crystal	symmetry	case	functional	remark	result
a-SiO₂ (4.1 OH/nm²)	-	reaction O-H* + MoF6 → O-MoF5* + HF at a full inhibitor layer of (dimethylamino)trimethylsilane (bound by SiMe3(NMe2) + H* → SiC3H9* + C2H7N; 2.8 per nm²), 1.45 nm² supercell, gas pressure 10 Pa	transition-state theory on rev-vdW-DF2//r2SCAN+rVV10	not checked against measurements; one patch of a glass that a learned potential made; the slab has a lower form; with estimated vibrations	common logarithm of the net per-site reaction rate in s⁻¹ at 250 °C, competition from other reactions ignored -16.6; common logarithm of the net per-site reaction rate in s⁻¹ at 400 °C, competition from other reactions ignored -12.8; common logarithm of the net per-site reaction rate in s⁻¹ at 550 °C, competition from other reactions ignored -10.2
tetragonal (P4mm) PbZr₀.₅Ti₀.₅O₃(001) sandwiched between SrO-terminated SrRuO₃(001) electrodes under short-circuit conditions	-	17 cation planes thick, ending in (Zr,Ti)O2, ordered alloy, cubic perovskite SrRuO3 strained to fit the film, abrupt single-domain model	r2SCAN+rVV10	not checked against measurements; sensitive to spin; a band edge is near the Fermi level in r2SCAN+rVV10, so carriers may spill into the film	electric field across the film thickness (negative when opposing the polarisation) -6.1 MV/cm
CNC(CH₂)NC* on N-precovered Ru(0001), 3.9 N nm⁻²	-	cell cross-section 1.02 nm^2	rev-vdW-DF2	the layer rearranges into a higher form than its reference, and a lower one may exist; the search may have missed a lower arrangement of the layer	shortest C–Ru bond length between adsorbate and surface 2.01 angstrom; shortest N–Ru bond length between adsorbate and surface 2.17 angstrom; d_max(C-N) within the adsorbate 1.40 angstrom; adsorbate C–C bond length 1.45 angstrom; C–H bond length in the adsorbate 1.09 angstrom
3C-SiC	F-43m, No. 216	Ag at the Si position, neutral defect with 3 unpaired electrons, concentration 1 × 10²⁰ cm⁻³	PBEsol (partly with r2SCAN force constants) + T-matrix and Boltzmann transport	the same calculation in r2SCAN missed its lab check; leaves out scattering by the defect's spin or reorientation; from a small supercell, whose images affect the defect strongly	average mass-only phonon-defect scattering rate at 2 THz 0.79 ns⁻¹; average mass-only phonon-defect scattering rate at 3 THz 6.3 ns⁻¹; average mass-only phonon-defect scattering rate at 4 THz 45 ns⁻¹; average mass-only phonon-defect scattering rate at 6 THz 270 ns⁻¹; average mass-only phonon-defect scattering rate at 8 THz 78 ns⁻¹; average mass-only phonon-defect scattering rate at 12 THz 60 ns⁻¹